First-principles data

[HSE06] rutile titanium dioxide (space group P42/mnm), Ga dopant on a Ti site (Ga_Ti), charge 0, spin 1/2, about C1 symmetry, nucleus: Ti with 6 O at 1.81 to 2.14 Å, 2.14 Å from the atom with the most spin: principal ⁴⁷Ti hyperfine value (smallest in size) = 2.56 MHz, principal ⁴⁷Ti hyperfine value (middle in size) = 2.93 MHz, principal ⁴⁷Ti hyperfine value (largest in size) = 3.25 MHz, core-polarization part of the isotropic ⁴⁷Ti hyperfine coupling = -0.79 MHz
[HSE06] antiferrodistortive strontium titanate, Al dopant on a Ti site (Al_Ti), charge +1, spin 1, about C1 symmetry, nucleus: Ti with 6 O at 1.84 to 2.14 Å, 2.14 Å from the atom with the most spin, mean of 2 alike (remark: some of the distortion may be the host's own): principal ⁴⁷Ti hyperfine value (smallest in size) = 1.12 MHz, principal ⁴⁷Ti hyperfine value (middle in size) = 1.34 MHz, principal ⁴⁷Ti hyperfine value (largest in size) = 1.38 MHz, core-polarization part of the isotropic ⁴⁷Ti hyperfine coupling = -0.45 MHz
[HSE06] monoclinic HfO2 (space group P21/c), Ti on Hf's site next to interstitial H, charge 0, spin 1/2, about C1 symmetry, nucleus: Ti with 7 O at 2.08 to 2.20 Å and 1 H at 2.20 Å, part of the defect and with the most spin (remark: transition-metal guests' couplings missed their lab check; much of the isotropic part may be the PAW potential's error; the orbital term is left out, and may be large): principal ⁴⁷Ti hyperfine value (smallest in size) = 23.6 MHz, principal ⁴⁷Ti hyperfine value (middle in size) = 30.5 MHz, principal ⁴⁷Ti hyperfine value (largest in size) = 80.2 MHz, core-polarization part of the isotropic ⁴⁷Ti hyperfine coupling = 61.3 MHz